DFT results

reactant complex of the gas-phase protolysis MoH2Cp2 + HI → MoH2CpI + CpH, singlet by ωB97X-D3(BJ) -> ΔS(298 K, 1 bar) relative to separated reactants -132.0 J/(mol K), net charge of the first reactant fragment from Hirshfeld population analysis 0.09 e
reactant complex for gas-phase oxidative addition of HCl to Pt(CH3)2 to give PtH(CH3)2Cl, singlet by ωB97X-D3(BJ) -> ΔS(298 K, 1 bar) relative to separated reactants -112.0 J/(mol K), net charge of the first reactant fragment from Hirshfeld population analysis -0.16 e
reactant complex of the gas-phase reaction CH3C(O)OH + Si(OCH3)(OSiH3)3 → CH3OH + Si(OSiH3)3(OC(O)(CH3)), singlet; second reactant: a molecular model of a methoxy group; surface modeled: silica by ωB97X-D3(BJ) -> ΔS(298 K, 1 bar) relative to separated reactants -194.0 J/(mol K), net charge of the first reactant fragment from Hirshfeld population analysis 0.03 e
reactant complex of the gas-phase protolysis WH2Cp2 + HCl → WH2CpCl + CpH, singlet by ωB97X-D3(BJ) -> ΔS(298 K, 1 bar) relative to separated reactants -126.4 J/(mol K), net charge of the first reactant fragment from Hirshfeld population analysis 0.10 e
gas-phase complex formed between NbF5 and CH3CH(CH3)OH before protolysis releases HF and leaves Nb(CH3CH(CH3)O)F4, singlet by ωB97X-D3(BJ) -> ΔS(298 K, 1 bar) relative to separated reactants -161.7 J/(mol K), net charge of the first reactant fragment from Hirshfeld population analysis -0.25 e
intermediate of the gas-phase ligand exchange WH2Cp2 + AlH3 → WH3Cp + AlH2Cp, singlet, with both the old and the new bonds by ωB97X-D3(BJ) -> ΔS(298 K, 1 bar) relative to separated reactants -155.7 J/(mol K), W–Al bond length (additional bond between the reactants) 3.06 angstrom, Mayer bond order (MBO) of the additional W–Al bond linking the reactants 0.24, net charge of the first reactant fragment from Hirshfeld population analysis 0.17 e
reactant complex of the gas-phase reaction Al(CH3CH(CH3)O)(CH3)2 + Si(O)(OSiH3)3 → Al(CH3CH(CH2)O)(CH3)2 + Si(OH)(OSiH3)3, doublet; second reactant: a molecular model of a non-bridging oxygen, which is an Si-O radical; surface modeled: silica by ωB97X-D3(BJ) -> ΔS(298 K, 1 bar) relative to separated reactants -230.9 J/(mol K), Al–O bond length (additional bond between the reactants) 1.72 angstrom, Mayer bond order (MBO) of the additional Al–O bond linking the reactants 1.02, net charge of the first reactant fragment from Hirshfeld population analysis 0.35 e, net spin population (α − β) on the first reactant moiety 0.98
reactant complex of the gas-phase oxidative addition MoCp(CO)(NO) + CH3OH → MoH(CH3O)Cp(CO)(NO), singlet by ωB97X-D3(BJ) (ωB97X-V for some structures) -> ΔS(298 K, 1 bar) relative to separated reactants -163.9 J/(mol K)